the first transition state in the aqueous cleavage of the B-O bond of B(OH)2-OPO(OH)2 (a cluster model of borophosphosilicate glass) by H3PO4, 3 further explicit waters, etchant at 1 mol/L, associative path; at this point: B-O forms and 2 H transfers by B3LYP-D4/C-PCM => B-O distance (bond to the leaving group) 1.416 Å, magnitude of the imaginary frequency 202 cm-1, B-O distance (forming bond) 1.991 Å, angle between the forming bond and the bond to the leaving group 102 degrees